DFT results

Nb₄B₂SnS [Amm2, no. 38]; DFT-r2SCAN; a 12.72 angstrom; lattice constant b 3.333 angstrom; c 5.785 angstrom; ρ_calc 7.369 g cm⁻³; avg. NN distance rNN 2.386 angstrom; average distance from S to its 6 nearest neighbors 2.579 angstrom
Ti₃Ru [P4/mmm, no. 123], (110) surface, thickness t = 4.3 Å; WC; near-Fermi-level density of states (DOS, window half-width ≈ 0.2 eV) 1.337 states/eV per atom
Cd₇S₃SeTe₃ [R3m, no. 160], neutral Cd-site vacancy (VCd) (site 7 of 7), 42-atom supercell; DFT-HSE06 (remark: doubtful: the moment doesn't fit the electron count, so bands are partly filled on this k-mesh); calculated largest gap near EF 1.069 eV; calculated energy separation between the highest filled and lowest empty states 0.000 eV; net μ_spin per cell 1 Bohr magnetons; maximum site-projected spin moment 0.261 Bohr magnetons
Mn₃Pt [Pm-3m, no. 221], (111) surface, thickness t = 6.2 Å; DFT-PBEsol (remark: doubtful); surface energy 2.5 J/m^2
K₃Ag₂F₇ [Ccce, no. 68], neutral K-site vacancy (VK) (9-fold site), 24-atom supercell; DFT-PBEsol; mean outward relaxation of the nearest neighbours around the defect 0.073 angstrom; largest displacement magnitude among host-lattice atoms 0.344 angstrom
BaVSn2F8 [P-1], (110) surface, 10.4 Å film; DFT-HSE06 (remark: doubtful: the run may have ended in a false, metastable or unconverged electronic or spin state); electron work function 3.5 eV
Zr2Zn3 [Fdd2], (100) surface, 6.9 Å film; DFT-PBEsol; electron work function 3.8 eV
B19 VPt; DFT-PBEsol; near-Fermi-level density of states (DOS, window half-width ≈ 0.2 eV) 0.961 states/eV per atom; mean Fermi velocity ⟨vF⟩ 3.206 10⁵ m/s
wurtzite-derived BeSiN₂, (010) surface, thickness t = 8.6 Å; DFT-r2SCAN; conduction band minimum below the vacuum level 2.7 eV
Hf₅MnRh₄ [P4/mmm, no. 123], (110) surface, thickness t = 4.5 Å; DFT-PBEsol; total magnetic moment per atom 0.2 μB per atom
ScMnAsO [P4/nmm, no. 129]; PBEsol+DMFT; largest screened d-shell local moment in the paramagnetic phase 1.996 Bohr magnetons; largest instantaneous d-shell magnetic moment 2.665 Bohr magnetons
Rb₂MoO₂S₂ [C2/c, no. 15], vanadium dopant on a Mo site, substituted fraction x = 1/4; DFT-r2SCAN; ΔE_sub 0.2 eV
MgBe₃Po₄ [P-43m, no. 215]; PET-MAD-S 1.6 (machine-learned potential); formation energy from the elements -0.2 eV per atom
RbCuO [I4/mmm, no. 139], Zn dopant on a Cu site (ZnCu), substituted fraction x = 1/12; DFT-r2SCAN; a 9.541 angstrom; c 5.829 angstrom; average distance from the dopant site to its 2 nearest neighbors 1.841 angstrom; ΔV/V (per-atom volumes) 1.482 %
As2O3 [P21], sheet, 2 layers; HSE06+D3; avg. NN distance rNN 1.782 angstrom; thickness between the outermost atoms 6.798 angstrom; mean layer spacing 4.583 angstrom
YCu₄Ga [Cmmm, no. 65], neutral Ga antisite on the Cu site (GaCu) (8-fold site), 36-atom supercell; DFT-PBEsol; near-Fermi-level density of states (DOS, window half-width ≈ 0.4 eV) 0.472 states/eV per atom
K₂Pd₃Te₄ [Fmmm, no. 69], (001) surface, thickness t = 13.5 Å; DFT-r2SCAN; E_vac − E_VBM 3.7 eV
CaIr₂Si [I4₁/amd, no. 141], Ge dopant on a Si site (GeSi), substituted fraction x = 1/8; DFT-PBEsol; near-Fermi-level density of states (DOS, window half-width ≈ 0.4 eV) 0.472 states/eV per atom
PbBrI [Pnma, no. 62], In dopant on a Pb site (InPb), substituted fraction x = 1/8; DFT-r2SCAN; a 8.958 angstrom; lattice constant b 4.450 angstrom; c 10.90 angstrom; average distance from the dopant site to its 8 nearest neighbors 3.398 angstrom; ΔV/V (per-atom volumes) 0.686 %
NbCu₂ [P6₃/mmc, no. 194], (10-10) surface, thickness t = 4.2 Å; DFT-PBEsol; calculated band gap 0.0 eV
willemite-type Zn₂GeO₄, Bi dopant on a Ge site (BiGe), substituted fraction x = 1/6; DFT-r2SCAN; ΔE_sub 3.9 eV
RbKCaH₄ [I4mm, no. 107], (100) surface, thickness t = 6.6 Å; DFT-PBEsol; conduction band minimum below the vacuum level 0.9 eV
MgCd₂SSe₂ [Cmc2₁, no. 36]; MACE-MPA-0+D3(BJ) (machine-learned potential); formation energy from the elements -0.9 eV per atom
Co3Pd [I4/mmm], (100) surface, 5.4 Å film; DFT-r2SCAN; electron work function 4.5 eV